Calculated properties

BN in F-43m, #216, vanadium incorporated on the B sublattice, spin state with total moment 1 μB for defect charge +1 and 2 μB for defect charge 0 / HISS (remark: such values missed their lab check) / vertical emission energy for radiative electron capture at charge state +1: 4.00 eV / optical ionization energy (vertical) for electron detrapping from charge 0: 5.14 eV / vertical optical emission energy, defect to valence band, charge 0 before capture: 1.51 eV / vertical excitation energy from the VBM to the defect level, initial charge state +1: 2.65 eV